Computed values

Formula, Case, Method, Remark, Si 2p binding energy shift with respect to the same atom without the defect [eV]
Si(001)–Si₄O₅N₂ interface, Si atom (bonded to 4 Si at 2.36 to 2.47 Å; 1.9 Å from the defect's centre; 5.9 Å into the Si from the interface) at a Si vacancy (charge -1; spin moment 1 μB; 5.1 Å into the Si from the interface) in a stack, HSE06 ΔSCF, atoms' shifts narrowly missed their lab check; one small model of the interface; the mean of any spin-split line; atoms move off their sites; the defect has rebonded away from its first site; the frozen core made Si's shifts 12% too large in test molecules, -0.18